Simulation summary

Ti4Cr2InGe (2 1 0) surface (space group P-4m2, No. 115); r2SCAN; γ_surf: 1.89 J/m²
NiSb2Te5 (space group C2/m, No. 12); r2SCAN+rVV10; cell volume per atom: 29.0 Å^3/atom
LiGeTe2 (space group P2/m); r2SCAN+rVV10; volumetric mass density: 4.98 g/cm3; decomposition energy (negative if stable): 22 meV atom⁻¹; energy of cohesion: 3.13 eV per atom [experiment: LiGeTe2 (triclinic): density = 4.9 g/cm³ (X-ray density)]
Ir2ReO6 (space group P42/mnm); PBEsol (remark: the magnetic order is undecided); max. atomic moment: 0.29 μ_B; spontaneous magnetization: 0.07 T; spin polarization ratio at the Fermi energy (absolute value): 10 %; energy change from FM to the most stable non-FM ordering: 1 meV per magnetic atom